{"formula": "a-InGaZnO (In:Ga:Zn = 2:1:1)", "case": "O atom (of a hydroxyl; neighbours Ga at 1.91 Å (which has 5 O), Zn at 2.15 Å (4 O); H at 0.977 Å; 0.98 Å from the defect) at interstitial H (charge -1; as a hydroxyl; nearest metals Ga at 2.4 Å, In at 2.5 Å, Ga at 2.7 Å, Zn at 2.7 Å and In at 2.7 Å)", "xc": "r2SCAN ΔSCF", "remark": "a learned potential made the glass; metals trap two of the electrons, and in HSE06 such forms are almost never as stable as charge +1; includes a lasting rearrangement of the glass; without the cell's charged background, about 0.2 eV higher per unit of positive charge", "oxygen 1s core-level binding energy minus its mean value in the film without defects [eV]": 0.61}
{"formula": "amorphous HfO2 on monolayer WS2", "case": "O atom (bonded to 3 Hf at 2.04 to 2.23 Å; 4.4 Å from the defect's centre; 6.6 Å into the amorphous HfO2 from the interface) at an O vacancy (charge +2; 5.2 Å into the amorphous HfO2 from the interface) in a stack", "xc": "r2SCAN ΔSCF on HSE06+D3(BJ) geometries", "remark": "atoms' shifts narrowly missed their lab check; one small model of the interface; includes a wider rearrangement of the stack", "O 1s chemical shift from the average binding energy in the bulk-like region of the amorphous HfO2 in the absence of the defect [eV]": 0.32}
{"formula": "amorphous Al2O3 on amorphous InGaZnO4", "case": "O atom (bonded to 1 W at 1.82 Å, 1 Ga at 1.94 Å and 1 In at 2.40 Å; bonded to the added W; 2.5 Å into the amorphous InGaZnO4 from the interface) at W on Ga's site with added F (charge +2; at the interface) in a stack", "xc": "PBEsol ΔSCF on HSE06 geometries", "remark": "atoms' shifts narrowly missed their lab check; one small model of the interface; includes a wider rearrangement of the stack; atoms move off their sites", "O 1s chemical shift relative to the same atom in the absence of the defect [eV]": 1.43, "O 1s core-level shift in the initial-state approximation, with respect to the same atom in the absence of the defect [eV]": 1.27, "contribution of final-state screening to the oxygen 1s XPS shift compared with the same atom without the defect [eV]": 0.16}
{"formula": "(001)-oriented monoclinic HfO2 after surface hydroxylation (7.6 × 10¹⁴ OH/cm² in bridging sites)", "case": "O atom (in CHO2; bonded to C; accepting 2 H bonds from O) of reacted HCOOH (split into CHO2 (on Hf) and H (on O)), coverage 0.95 per nm²", "xc": "r2SCAN ΔSCF on r2SCAN+rVV10 geometries", "remark": "not checked against measurements; other products may be lower", "O 1s BE shift (reference: O attached to C in HCOOH vapor) [eV]": -1.91, "initial-state contribution to the O 1s core-level shift relative to O bonded to C in gas-phase HCOOH [eV]": -0.08, "screening contribution to the O 1s binding energy shift with respect to O bound to C in gaseous HCOOH [eV]": -1.83}
{"formula": "ZnO(0001) (wurtzite, hydroxylated, 5.6 bridging OH/nm²)", "case": "O atom (in C5H14NOSn; bonded to H and Sn, and to Zn of the surface; donating an H bond to O) of the adsorbed product of the step O-Sn(iPr)(NMe2)2* + H2O → O-Sn(iPr)(NMe2)(OH)* + HNMe2 (earlier: Sn(iPr)(NMe2)3 binds at O-H and loses NMe2 as HNMe2), coverage 0.92 per nm²", "xc": "PBEsol ΔSCF on r2SCAN+rVV10 geometries", "remark": "not checked against measurements; the slab has an unscreened polarization field; the product may have lower forms", "O 1s binding energy shift relative to O bonded to 2 H in gas-phase H2O [eV]": -5.37}
{"formula": "nitrided SiO2/4H-SiC (polar faces)", "case": "O atom (bonded to 2 Si at 1.64 to 1.65 Å with an angle of 133°; 1.5 Å from the defect's centre; 0.9 Å into the amorphous SiO2 from the interface at the Si face (0001) of 4H-SiC) at an O vacancy with added H (charge -1; 1.6 Å into the amorphous SiO2 from the interface at the Si face (0001) of 4H-SiC) in a stack", "xc": "HSE06 ΔSCF", "remark": "atoms' shifts narrowly missed their lab check; one small model of the interface; a lower structure may be missing", "O 1s chemical shift relative to the same atom in the absence of the defect [eV]": -0.67}
{"formula": "a-Ga-Zn-O (cation ratio Ga:Zn = 2:1)", "case": "O atom (of a hydroxyl; neighbours Ga at 1.93 Å (which has 5 O), Zn at 2.08 Å (5 O), Zn at 2.16 Å (5 O); H at 0.973 Å; 0.97 Å from the defect) at interstitial H (charge +1; as a hydroxyl; nearest metals Zn at 2.4 Å, Ga at 2.4 Å, Ga at 2.5 Å, Zn at 2.6 Å and Ga at 2.7 Å)", "xc": "r2SCAN ΔSCF", "remark": "a learned potential made the glass; without the cell's charged background, about 0.2 eV higher per unit of positive charge", "oxygen 1s core-level binding energy minus its mean value in the film without defects [eV]": 1.31}
{"formula": "a-Ga-Zn-O (cation ratio Ga:Zn = 1:1)", "case": "O atom (neighbours Ga at 1.81 Å (which has 5 O), Ga at 1.84 Å (4 O), Zn at 2.06 Å (4 O)), defect-free, quenched sample 3", "xc": "HSE06 ΔSCF on r2SCAN geometries", "remark": "not checked against measurements; a learned potential made the glass", "oxygen 1s core-level binding energy minus its mean value in the film without defects [eV]": -0.51}
{"formula": "hydroxylated (111)-oriented slab of bixbyite Y2O3 with 3.1 bridged OH groups per nm²", "case": "O atom (in C2H5O; bonded to C, and to Y of the surface; accepting 2 H bonds from O) of reacted EtOH (split into C2H5O (on Y) and H (on O)), coverage 0.52 per nm²", "xc": "r2SCAN ΔSCF on r2SCAN+rVV10 geometries", "remark": "not checked against measurements; other products may be lower", "O 1s core-level shift relative to O bonded to H and C in gaseous EtOH [eV]": -4.66, "initial-state part of the O 1s shift (relative to O bonded to H and C in gaseous EtOH) [eV]": -2.25, "final-state (screening) part of the O 1s shift (relative to O bonded to H and C in gaseous EtOH) [eV]": -2.41}
{"formula": "hydroxylated β-Ga2O3(010) (5.8 terminal OH/nm², 5.8 bridging OH/nm²)", "case": "O atom (in CH3O3S; bonded to S, and to Ga of the surface) of the adsorbed product of the step OH* + MeSO3H → O3SMe* + H2O, coverage 0.73 per nm²", "xc": "PBEsol ΔSCF on r2SCAN+rVV10 geometries", "remark": "not checked against measurements; the product may have lower forms", "shift in oxygen 1s binding energy from that of oxygen bonded to sulfur in methanesulfonic acid vapor [eV]": -1.25}
{"formula": "sandwich of m-phase HfO2(010) between tungsten (110) slabs (oxygen content raised by 5.6 atoms per nm²)", "case": "O atom (bonded to 2 Hf at 1.95 to 1.99 Å and 1 W at 2.15 Å; 2.0 Å from the defect's centre; 2.2 Å into the monoclinic HfO2(010) from the electrode's outer plane) at an O vacancy (3.9 Å into the monoclinic HfO2(010) from the electrode's outer plane) in a stack", "xc": "PBEsol ΔSCF on r2SCAN geometries", "remark": "atoms' shifts narrowly missed their lab check; one small model of the interface; includes a wider rearrangement of the stack", "O 1s chemical shift relative to the same atom in the absence of the defect [eV]": 0.17, "O 1s core-level shift in the initial-state approximation, with respect to the same atom in the absence of the defect [eV]": 0.08, "contribution of final-state screening to the oxygen 1s XPS shift compared with the same atom without the defect [eV]": 0.09}
{"formula": "SiO2 on Si0.5Ge0.5(001) strained to Si", "case": "O atom (bonded to 2 Si at 1.63 to 1.64 Å with an angle of 132°; 2.5 Å from the defect's centre; 2.8 Å into the amorphous SiO2 from the interface) at an O vacancy (charge 0; 2.7 Å into the amorphous SiO2 from the interface) in a stack", "xc": "r2SCAN ΔSCF on HSE06 geometries", "remark": "atoms' shifts narrowly missed their lab check; one small model of the interface; the alloy is an ordered stand-in", "O 1s chemical shift relative to the same atom in the absence of the defect [eV]": -0.31}